CaRhAlSi2 (I-4m2)
functional: PBEsol
E_form: -0.72 eV per atom